DFT results

| Formula | Space group | Theory | Result |
|---|---|---|---|
| Cs2TiTe3 | Cmcm, no. 63 | r2SCAN+rVV10 shifted to the HSE06 gap | refractive index at long wavelengths 2.67; electronic permittivity 7.13; refractive index at 589 nm 2.78; birefringence at long wavelengths 0.762; birefringence at 589 nm 0.404; onset of direct absorption at 1 per μm 1.16 eV |
| PtAuGe3 | C2/m, no. 12 | r2SCAN | electrons per atom (filled shells, Ge 4p) 2.6; band centre from the Fermi level (filled shells, Ge 4p) -3.52 eV |